First-principles data

amorphous InGaZnO4 with a low mass density of 5.24 g cm⁻³, O atom (of a hydroxyl; neighbours Ga at 1.87 Å (which has 4 O), Zn at 2.01 Å (5 O); H at 0.968 Å; 0.97 Å from the defect) at interstitial H (charge -1; as a hydroxyl; nearest metals Ga at 2.4 Å, Zn at 2.5 Å, Ga at 2.6 Å, Zn at 2.6 Å and Zn at 3.0 Å) | r2SCAN (remark: such values missed their lab check; a learned potential made the glass; metals trap two of the electrons, and in HSE06 such forms are almost never as stable as charge +1; includes a lasting rearrangement of the glass) | ¹⁷O C_Q -6.75 MHz | EFG tensor asymmetry 0.67